{"compound": "the aqueous cleavage of the Ge-O bond of Ge(OGeH3)2(OH)-OGeH3 (a cluster model of GeO2) by HCl", "system": "3 further explicit waters, etchant at 1 mol/L, its parts already together, associative path", "method": "ωB97M-V/SMD//B3LYP-D4", "remark": "this method missed its lab check", "Gibbs energy change ΔG for forming the prereaction complex from the separated reactants at 25 °C [kJ mol⁻¹]": 7.6, "relative Gibbs energy of TS1 (Ge-Cl bond forming and H transfer, 25 °C, separated reactants taken as zero) [kJ mol⁻¹]": 22.7, "Gibbs energy change from the separated reactants to the first intermediate (adduct) at 25 °C [kJ mol⁻¹]": 12.8, "Gibbs energy ΔG of the 2nd intermediate (addition complex) relative to the infinitely separated reactants at 25 °C [kJ mol⁻¹]": 13.3, "Gibbs energy of the Ge–O cleavage transition state (TS2) at 25 °C measured from the reactants at infinite separation [kJ mol⁻¹]": 23.2, "Gibbs energy ΔG of the post-reactive complex relative to the reactants at infinite separation (25 °C) [kJ mol⁻¹]": 14.2}
{"compound": "wurtzite ZnO", "space_group": "P63mc", "system": "Os on Zn's site, in its lowest form at each charge", "method": "HSE06", "remark": "not checked against measurements", "CTL (+3/+2) referenced to the valence band edge, cell volume changed hydrostatically by -1.5% [eV]": 0.884, "CTL (+3/+2) referenced to the valence band edge, cell volume changed hydrostatically by +1.5% [eV]": 1.055, "ε(+3/+2) − E_VBM at -2% biaxial (001) strain [eV]": 0.810, "ε(+3/+2) − E_VBM at +2% biaxial (001) strain [eV]": 1.172, "ε(+3/+2) − E_VBM for the lowest-energy orientation under [100] uniaxial stress at -1% strain [eV]": 0.930, "ε(+3/+2) − E_VBM for the lowest-energy orientation under [100] uniaxial stress at +1% strain [eV]": 0.982}
{"compound": "low-density amorphous SiO2", "system": "reaction Si-O + HCl → Si-Cl + H-O of one molecule with one Si-O bond, at one 1.62 Å bond picked as typical, with the attacked Si bonded to 4 O, and the leaving O to 2 Si at an angle of 123° to the bond", "method": "transition-state theory on r2SCAN+rVV10", "remark": "not checked against measurements; the glass is a bond-switching model; may be several orders of magnitude too high; rough, as the saddle's unstable mode wasn't resolved; no tunnelling or back reaction", "lg k at 25 °C (rate constant k in s⁻¹, reactant molecule already beside the bond)": -26.6, "lg r at 25 °C (reaction frequency r per bond in s⁻¹, gas uptake equilibrated at 1 bar)": -27.8}
{"compound": "C (carbon)", "space_group": "Fd-3m, no. 227", "system": "boron interstitial defect, net spin 0 μB at charge -1 and 1 μB at charge -2, in a metastable form at charge -1", "method": "HISS", "remark": "the same atoms are lower as another defect; a lower electronic state was found; such values missed their lab check", "reorganization energy in charge state -1, from the optimized geometry of charge state -2 [eV]": 0.32, "Huang–Rhys factor for lattice relaxation after the charge-state change -2 → -1, evaluated in charge state -1": 5.4, "effective phonon energy ħΩ in charge state -1, along the -1/-2 configuration coordinate [meV]": 59, "reorganization energy in charge state -2, from the optimized geometry of charge state -1 [eV]": 0.37, "Huang–Rhys factor for lattice relaxation after the charge-state change -1 → -2, evaluated in charge state -2": 5.2, "effective phonon energy ħΩ in charge state -2, along the -1/-2 configuration coordinate [meV]": 72}